When SrPdNi [#74] is calculated with r²SCAN, the minimum optical phonon frequency ω_min at the Γ point (imaginary modes negative) is 90.22 cm^-1.
We ran GGA-PBEsol on ScAsSe3 [#11] and found that its minimum optical phonon frequency ω_min at the Γ point (imaginary modes negative) is 53.14 cm^-1.
When YSI [#59] is calculated with rev-vdW-DF2, the minimum optical phonon frequency ω_min at the Γ point (imaginary modes negative) is 38.26 cm^-1.
When NiSi [#59] (+4.5% [010]/[100] shear strain) is calculated with GGA-PBEsol, the minimum optical phonon frequency ω_min at the Γ point (imaginary modes negative) is 170.1 cm^-1.
We ran LDA on Au2Ag3 [I4/mmm] (at 3 GPa) and found that its minimum optical phonon frequency ω_min at the Γ point (imaginary modes negative) is 96.10 cm^-1.
When B2 RhAl ((110) plane strained biaxially by -1%) is calculated with rev-vdW-DF2, the minimum optical phonon frequency ω_min at the Γ point (imaginary modes negative) is 268.4 cm^-1.
We ran r²SCAN on CsScTe2 [#194] and found that its minimum optical phonon frequency ω_min at the Γ point (imaginary modes negative) is 29.36 cm^-1, its orientation-averaged phonon thermal conductivity at 300 K is 2.014 W m⁻¹ K⁻¹, its phonon thermal conductivity perpendicular to the c-axis at 300 K is 2.285 W m⁻¹ K⁻¹, its c-axis lattice thermal conductivity at 300 K is 1.472 W m⁻¹ K⁻¹ and its average κL at 300 K (isotopically pure) is 2.030 W m⁻¹ K⁻¹.
When Cs2NaNbSe4 [I-42m] is calculated with r²SCAN, the minimum optical phonon frequency ω_min at the Γ point (imaginary modes negative) is 32.44 cm^-1.